Computed values

According to harmonic transition-state theory on r2SCAN+rVV10//rev-vdW-DF2, the reaction Co(iPr-dad)2* → Co(CH3CH(CH3)NCHCHNC(CH3)CH3)(iPr-dad)* + H* on Al/Co-terminated CoAl(110) (iPr-dad: 1,4-diisopropyl-1,4-diazabutadiene) (remark: the same calculation in rev-vdW-DF2 missed its lab check on barriers; the program warned about an electronic state; the slab's lower magnetic state isn't used) has a log10 of the backward rate constant in s⁻¹ (300 °C, per site at unit coverages) of -10.1 and a log10 of the reaction probability per collision from the gas (300 °C) of 0.0.
According to rev-vdW-DF2, the reaction Ru(chd)* → Ru(cyclo[CH2CHCHCHCHCH])* + H* on Ru(10-11) (chd: 1,3-cyclohexadiene) (remark: this method missed its lab check; the barrier may be too low, as DFT didn't follow the whole path) has an activation barrier from the adsorbed reactant of 0.57 eV.
According to LAK + Boltzmann transport with a constant mean free path, lanthanum aluminum germanide (LaAl2Ge2) in P-3m1 (r2SCAN-relaxed structure) (remark: the same calculation in r2SCAN missed its lab check; so anisotropic that a polycrystal's value can lie far from the mean) has an ordinary weak-field Hall coefficient at 295 K (negative if electron-like) (field along a) of -5.36 ×10⁻¹⁰ m³/C, an ordinary weak-field Hall coefficient at 295 K (negative if electron-like) (field along c) of -1.97 ×10⁻¹⁰ m³/C and an ordinary weak-field Hall coefficient at 295 K (negative if electron-like) (averaged over directions) of -4.23 ×10⁻¹⁰ m³/C.
According to DFT-r2SCAN, a Si dangling bond (backed by three Si, a model of the Pb1 centre) near the interface of interface between Si4O5N2 and Si(001) (1.0 Å into the Si from interface 2, total charge 0, reaction: among the atoms of Si-F + H2O, a step that breaks Si-F and Si-O and forms Si-O and Si-F) (remark: one path at one site in one model; not checked against measurements) has an energy of the initial state relative to the neutral passivated site alone and H2O in the gas of -0.31 eV and an energy of the final state relative to the neutral passivated site alone and H2O in the gas of 0.51 eV.
At the optB88-vdW//rev-vdW-DF2 level, HCOOH(ads) → CHOH(ads) + O(ads) on Mo(110) at a Cl precoverage of 8.9 nm⁻² (cell cross-section 1.12 nm^2) (remark: the same calculation in rev-vdW-DF2 missed its lab check on clean surfaces' barriers; the layer rearranges into a higher form than its reference, and a lower one may exist; it binds differently on the clean surface) shows an energy of the transition state less that on the clean surface, both relative to the gas of 1.65 eV.
According to ωB97M-V/SMD//B3LYP-D4 with 12 explicit outer waters and a learned potential's vibrations, the aqueous conversion of [Ge(C3H3O4)(OH)3(H2O)] (trigonal bipyramidal, singlet, ligand bound by 1 carboxyl O, protonated at carboxyl O) to [Ge(C3H2O4)(OH)2(H2O)] (trigonal bipyramidal, singlet, ligand bound by 2 carboxyl O) (balanced by liquid water; ligand, in any protonation state: malonate) (remark: not checked against measurements; unsure by about 10 kJ/mol) has a standard Gibbs energy change at 25 °C of 15.0 kJ/mol.
According to RPBE//r2SCAN+rVV10, the etch reaction YF3(s) + 2 C2H6(g) → YF(C2H5)2(g) + 2 HF(g) of bulk solid phase of YF3 in Pnma (remark: only r2SCAN+rVV10 has a lab check's verdict) has an overall reaction energy per atom removed of 8.07 eV.
At the ωB97M-V//ωB97X-D3(BJ) level, the gas-phase dissociative electron attachment e⁻ + Si(NH3) → Si⁻ + NH3 (remark: not checked against measurements) shows a thermochemical threshold energy at 0 K of -0.38 eV.
According to TASK on r2SCAN+rVV10 geometries, Nb-substituted 2H-WSe2 (P63/mmc, 3.12% of W replaced, N_Nb = 5.0×10²⁰ cm⁻³) (bulk layered material, ordered neutral dopants, lattice constants fixed at pristine r2SCAN+rVV10 values, SOC neglected) (remark: not checked against measurements; the sampled k-points may miss some valleys) has a Fermi level below the valence band edge of 0.234 eV and a Fermi level below the conduction band edge of 1.591 eV.
According to DFT-HSE06, interstitial cobalt in cubic diamond (C) (charge state -1) (remark: from a small supercell, whose images affect the defect strongly) has an on-site force constant of Co (softest direction) of 20.7 eV/Å², an on-site force constant of Co (intermediate direction) of 60.2 eV/Å² and an on-site force constant of Co (stiffest direction) of 60.2 eV/Å².
At the DFT-r2SCAN level, the metal atom (of those within 4 Å) whose 1s level changes most at interstitial H (charge +1) in amorphous In-Ga-Zn-O (In:Ga:Zn = 1:1:2) (remark: such values missed their lab check; a learned potential made the glass; some sites include a lasting rearrangement of the glass) shows a size of the quadrupole coupling C_Q of ⁶⁷Zn (mean over 12 sites where that is Zn) of 22.1 MHz, a size of the quadrupole coupling C_Q of ⁶⁷Zn (lowest of 12 sites where that is Zn) of 12.6 MHz, a size of the quadrupole coupling C_Q of ⁶⁷Zn (highest of 12 sites where that is Zn) of 50.0 MHz and a scatter (1σ) of the size of the quadrupole coupling C_Q of ⁶⁷Zn (over 12 sites where that is Zn) of 10.4 MHz.
At the r2SCAN ΔSCF on r2SCAN+rVV10 geometries level, a C atom (bonded to 3 H and Al; one of 2 alike) of intact adsorbed AlMe2(OiPr) on low-cristobalite SiO2 (101) facet terminated by single silanols at 4.9/nm² (surface concentration Γ = 0.61 nm⁻²) (remark: its lab check passed, but had no case like this) shows a core-level C 1s binding energy (from the vacuum level of the adsorbate-free surface, calibrated to one measured line) of 288.58 eV.
According to BEEF-vdW on rescaled rev-vdW-DF2 geometries, Pt substituting for one Al atom at a depth of 2.1 Å in Al/Ni-terminated NiAl(110) (remark: the same calculation in rev-vdW-DF2 missed its lab check on pure metals) has a substitution energy (Pt taken from solid Pt, Al returned to solid Al) of 0.80 eV and a segregation energy (from the like site 4.2 Å deep, negative if this site is favored) of 0.12 eV.
At the PBEsol + non-self-consistent spin-orbit coupling on rescaled r2SCAN geometries level, an isolated 1.82 nm thick (100) slab of Ta in Im-3m (11-monolayer film, J ∥ [001], 300 K) (remark: not checked against measurements) shows a ballistic conductance per width (Fermi level shifted by -0.2 eV) of 33.6 G₀/nm, a ballistic conductance per width (Fermi level shifted by -0.1 eV) of 32.9 G₀/nm, a ballistic conductance per width (Fermi level shifted by +0.1 eV) of 24.5 G₀/nm and a ballistic conductance per width (Fermi level shifted by +0.2 eV) of 22.3 G₀/nm.
At the RPBE//r2SCAN+rVV10 level, the etch step *PtBr + *Br → PtBr2(g) (the Pt is an adatom, and takes Br from the terrace) on Pt(111) with 3.7 Br per nm² on its terrace (1.07 nm² cell) (remark: not checked against measurements; its electronic state is in doubt; other bonds change too; the open-shell product is less sure) shows a reaction energy (to the separated products) of 1.27 eV, a desorption energy of the gaseous product of 1.67 eV and a desorption energy of the gaseous product (from its lowest adsorbed form found) of 1.71 eV.
At the DFT-r2SCAN level, a vacancy of O next to interstitial H in ZrSiO4 in I41/amd (in its lowest form at each charge) (remark: the supercell may bias an open shell's anisotropy; not checked against measurements) shows a lowest principal value of the elastic dipole (positive if it expands the crystal) (charge -2, Fermi level at the valence band top) of -2.3 eV, a middle principal value of the elastic dipole (positive if it expands the crystal) (charge -2, Fermi level at the valence band top) of 4.8 eV and a highest principal value of the elastic dipole (positive if it expands the crystal) (charge -2, Fermi level at the valence band top) of 11.2 eV.
At the a collision-limit estimate on ωB97M-V//PBE0-D3(BJ) level, the gas-phase reaction AlF2 → AlF + F (remark: not checked against measurements) shows a log10 of an upper bound on the high-pressure rate constant in s⁻¹ (200 °C) of -30.5, a log10 of an upper bound on the high-pressure rate constant in s⁻¹ (300 °C) of -22.4 and a log10 of an upper bound on the high-pressure rate constant in s⁻¹ (400 °C) of -16.8.
At the optB88-vdW//rev-vdW-DF2 level, the reaction Ni(iPr-dad)* → Ni(CH3CH(CH3)NCHCHNC(CH3)CH3)* + H* on Ni(111) (iPr-dad: 1,4-diisopropyl-1,4-diazabutadiene) (remark: this method puts whole depositions too far uphill) shows a reaction energy (each species adsorbed separately) of 0.06 eV.
At the DFT-r2SCAN level, an O atom (bonded to 3 Ga; 2.90 Å from the defect) at an O vacancy holding one H (charge +1; as H on metal; the missing O was bonded to 3 Ga; nearest metals Ga at 1.8 Å, Ga at 2.0 Å, Ga at 2.1 Å, Ga at 2.8 Å and Ga at 3.4 Å) in amorphous In-Ga-Zn-O (In:Ga:Zn = 1:4:1) (remark: such values missed their lab check; a learned potential made the glass) shows a quadrupole coupling C_Q of ¹⁷O of 6.12 MHz and a field-gradient asymmetry η of 0.21.
According to DFT-r2SCAN, an O atom (bonded to 2 In, 1 Ga and 1 Zn; 3.78 Å from the defect) at an O vacancy holding two H (charge +2; as one H on metal and a hydroxyl; the missing O was bonded to 1 In, 1 Ga and 2 Zn; nearest metals Zn at 1.8 Å, Zn at 2.0 Å, Ga at 2.2 Å, In at 2.9 Å and Zn at 3.3 Å) in amorphous In-Ga-Zn-O (In:Ga:Zn = 2:1:2) (remark: such values missed their lab check; a learned potential made the glass; the sign means little, as η is near 1) has a quadrupole coupling C_Q of ¹⁷O of -3.20 MHz and a field-gradient asymmetry η of 0.94.
At the B3LYP-D4/C-PCM with no outer waters level, aqueous [CaCl(OH)(H2O)5] (distorted pentagonal bipyramidal, singlet) shows a bond length from Ca to Cl of 2.691 Å, a shortest bond length from Ca to water of 2.410 Å, a longest bond length from Ca to water of 2.535 Å and a bond length from Ca to hydroxide of 2.414 Å.
At the harmonic transition-state theory on RPBE//rev-vdW-DF2 level, splitting of chemisorbed CH2CH into adsorbed CH2C and a hydrogen adatom on Al-terminated Al3Ti(110) shows a log10 of the forward rate constant in s⁻¹ (200 °C) of 9.9, a log10 of the forward rate constant in s⁻¹ (300 °C) of 10.5, a log10 of the forward rate constant in s⁻¹ (400 °C) of 10.9 and a log10 of the backward rate constant in s⁻¹ (300 °C, per site at unit coverages) of 10.6.
At the DFT-r2SCAN level, an In atom (neighbours O at 2.13, 2.23, 2.24, 2.25, 2.26 and 2.29 Å; nearest metal Ga at 3.34 Å; 2.57 Å from the defect) at interstitial H (charge +1; as a hydroxyl; nearest metals In at 2.6 Å, Zn at 2.6 Å, In at 2.6 Å, In at 2.6 Å and In at 2.7 Å) in amorphous In-Ga-Zn-O (In:Ga:Zn = 5:1:3) (remark: such values missed their lab check, which had only other elements; a learned potential made the glass) shows a quadrupole coupling C_Q of ¹¹⁵In of 130 MHz and a field-gradient asymmetry η of 0.17.
According to PBEsol on HSE06 geometries, interstitial oxygen next to aluminum replacing silicon in beta-Si3N4 (charge +1, spin 1, about C1 symmetry, nucleus: Si with 4 N at 1.71 to 1.77 Å, 1.77 Å from the atom with the most spin) has a net spin on the atom (in its Voronoi cell) of 0.002 electrons.